Simulation summary

r2SCAN gives ordered Zr0.75Hf0.25O2 (No. 123) (remark: doubtful) a hole effective mass mh* harmonically averaged over directions of 0.718 m_e.

r2SCAN+D4 predicts that ordered Mg0.5Zn0.5O (No. 156) (-2% (10-10) biaxial strain) has a hole effective mass mh* harmonically averaged over directions of 1.274 m_e.